Zr(CH₃O)(CH₃)(ads) → Zr(CH₃O)(ads) + CH₃(ads) on Al-terminated ZrAl3-type ZrAl₃(110); optB88-vdW//rev-vdW-DF2 (remark: the same calculation in rev-vdW-DF2 missed its lab check; the saddle has no imaginary mode on a rigid slab); forward activation barrier from the adsorbed reactant 0.73 eV
the reaction Ni(CH2CHCH2)(Cp)* → Ni(CH2CHCH)(Cp)* + H* on Ni/Si-terminated NiSi(111) precovered with 5.2 Cl per nm², 1.16 nm² cell; rev-vdW-DF2 (remark: this method missed its lab check on clean surfaces' barriers; the layer rearranges into a higher form than its reference, and a lower one may exist; the search may have missed a lower arrangement of the layer; the barrier may be too low, as DFT didn't follow the whole path); forward activation barrier from the adsorbed reactant 0.67 eV
the reaction HCHO* → CH2* + O* on Rh(111) precovered with 6.0 Cl per nm², 1.01 nm² cell; rev-vdW-DF2 (remark: this method missed its lab check on clean surfaces' barriers); forward activation barrier from the adsorbed reactant 1.30 eV; reverse activation barrier from the separately adsorbed products 1.15 eV; ETS − E(gas-phase reactant) 0.66 eV; ETS(covered) − ETS(clean), both relative to the gas phase 0.69 eV
*AlHF → *AlH + *F on Ni₂Al₃(10-11) (Al-terminated); optB88-vdW//rev-vdW-DF2 (remark: the same calculation in rev-vdW-DF2 missed its lab check); forward activation barrier from the adsorbed reactant 0.26 eV
reaction AlH(N(CH3)2)* → Al(N(CH3)2)* + H* on Al/Cu-terminated θ-CuAl2(101); rev-vdW-DF2 (remark: this method missed its lab check); forward activation barrier from the adsorbed reactant 0.63 eV
the reaction cyclo[CH2CH2CH2CH2CH2]* → cyclo[CH2CH2CH2CH2CH]* + H* on Mo/Si-terminated tetragonal MoSi2(110); RPBE//rev-vdW-DF2 (remark: the reactant is unbound in this method, so this means little); forward activation barrier from the adsorbed reactant 1.27 eV
C₂H₂(ads) → 2 CH(ads) on Mo₃Si(110) (Si-terminated) with a preadsorbed Si coverage of 17.7 nm⁻², A = 1.35 nm²; optB88-vdW//rev-vdW-DF2 (remark: the same calculation in rev-vdW-DF2 missed its lab check on clean surfaces' barriers; the surface itself rearranges; the search may have missed a lower arrangement of the layer; the barrier may be too low, as DFT didn't follow the whole path); forward activation barrier from the adsorbed reactant 1.37 eV; ETS − E(gas-phase reactant) -0.98 eV; ETS(covered) − ETS(clean), both relative to the gas phase 0.20 eV
reaction Co(CH3CH(CH3)NCHCHNC(CH3)CH3)(iPr-dad)* → Co(iPr-dad)* + CH3CH(CH3)NCHCHNC(CH3)CH3* on Al/Co-terminated CoAl(110), iPr-dad: 1,4-diisopropyl-1,4-diazabutadiene; RPBE//rev-vdW-DF2 (remark: the program warned about an electronic state; the barrier may be far too high, as the path may not begin at the reactant's lowest pose); forward activation barrier from the adsorbed reactant 0.57 eV
the reaction Ni(CH2CHCH2)(Cp)* → Ni(CH2CHCH2)* + (Cp)* on Si-terminated NiSi2(111) precovered with 5.2 H per nm², 1.15 nm² cell; optB88-vdW//rev-vdW-DF2 (remark: the same calculation in rev-vdW-DF2 missed its lab check on clean surfaces' barriers; DFT didn't follow the whole path); forward activation barrier from the adsorbed reactant 0.50 eV; ETS − E(gas-phase reactant) -1.16 eV
the reaction CoCp(CO)2* → CoCp(CO)* + CO* on Co/Si-terminated CoSi(100) precovered with 6.4 Cl per nm², 1.56 nm² cell; RPBE//rev-vdW-DF2 (remark: the surface itself rearranges; the layer rearranges into a higher form than its reference, and a lower one may exist; the barrier may be too high, as the path starts above the reactants' lowest state; the reactant is unbound in this method, so this means little); forward activation barrier from the adsorbed reactant 1.23 eV
cyclo[C(CH₃)CH(O)CHCHCH](ads) → MeCp(ads) + O(ads) on Ir(100); rev-vdW-DF2 (remark: this method missed its lab check); forward activation barrier from the adsorbed reactant 0.62 eV
reaction Hf(N(CH3)2)2(NH3)(Cp)* → Hf(N(CH3)2)2(Cp)* + NH3* on Hf/N-terminated HfN(100); RPBE//rev-vdW-DF2 (remark: the top lies below the separated reactants or products); forward activation barrier from the adsorbed reactant -0.03 eV